Simulation summary

a-InGaZnO4 (low density, 5.24 g/cc), O atom (bonded to 3 In and 1 Zn; 4.00 Å from the defect) at interstitial H (charge -1; as a hydroxyl; nearest metals In at 2.6 Å, In at 2.6 Å, Ga at 2.7 Å, Ga at 2.8 Å and In at 2.8 Å)
functional: DFT (r2SCAN)
remark: such values missed their lab check; a learned potential made the glass; metals trap two of the electrons, and in HSE06 such forms are almost never as stable as charge +1
quadrupole coupling C_Q of ¹⁷O: -2.63 MHz
field-gradient asymmetry η: 0.76